Simulation summary

| Formula | Space group | Theory | OH adsorption energy (HSE06+D4) [eV] |
|---|---|---|---|
| (010)-oriented monoclinic MnCuSm2O6 surface | #14 | the study of adsorption in HSE06+D4 (starting from r²SCAN's structures) | 0.52 |
| (100)-oriented orthorhombic perovskite potassium metaniobate surface | - | the study of adsorption in HSE06+D4 (starting from r²SCAN's structures) | 1.33 |
| (210)-oriented tetragonal barium titanium oxide surface | - | the study of adsorption in HSE06+D4 (starting from r²SCAN's structures) | 1.38 |
| (0001)-oriented ilmenite-type zinc metasilicate surface | - | the study of adsorption in HSE06+D4 (starting from r²SCAN's structures) | 2.23 |